{"compound": "180° domain wall on the (21-30) plane in wurtzite AlN", "system": "IDB* structure, kink-kink separation 2.5 cells, kink-mediated wall motion using the existing kinks, ε_biax = +3% (⊥ polar axis)", "method": "r2SCAN+rVV10", "remark": "this method missed its lab check", "wall-normal expansion [pm]": 4}
{"compound": "180° domain wall on the (11-20) plane in wurtzite GaN", "system": "polarity boundary, armchair orientation", "method": "r2SCAN+rVV10", "remark": "this method missed its lab check", "wall-normal expansion [pm]": 6}
{"compound": "180° domain wall on the (21-30) plane in wurtzite MgS", "system": "IDB* structure, kink-kink separation 2.5 cells, kink-mediated wall motion using the existing kinks, ε_biax = +3% (⊥ polar axis)", "method": "r2SCAN+rVV10", "remark": "this method missed its lab check", "wall-normal expansion [pm]": 7}
{"compound": "the 180° domain wall on (21-30) in wurtzite SiC", "system": "an IDB* with a kink every 2½ cells, whose step moves those kinks, at +4% biaxial strain across the polar axis", "method": "r2SCAN+rVV10", "remark": "this method missed its lab check", "wall-normal expansion [pm]": 4}
{"compound": "the 180° domain wall on (10-10) in wurtzite ZnO", "system": "the zigzag inversion boundary IDB*, at -3% biaxial strain across the polar axis", "method": "r2SCAN+rVV10", "remark": "this method missed its lab check", "wall-normal expansion [pm]": 8}
{"compound": "180° domain wall on the (21-30) plane in wurtzite AgI", "system": "IDB* wall with one kink per 2.5 unit cells, moving by kink propagation", "method": "r2SCAN+rVV10", "remark": "this method missed its lab check", "wall-normal expansion [pm]": -28}
{"compound": "180° domain wall on the (31-40) plane in wurtzite CuI", "system": "IDB* wall with one kink per 3.5 unit cells, moving by kink propagation", "method": "r2SCAN+rVV10", "remark": "this method missed its lab check", "wall-normal expansion [pm]": -11}
{"compound": "180° domain wall on the (11-20) plane in wurtzite GaP", "system": "armchair domain wall between opposite polarities, +3% biaxial strain transverse to the polar axis", "method": "r2SCAN+rVV10", "remark": "this method missed its lab check", "wall-normal expansion [pm]": 10}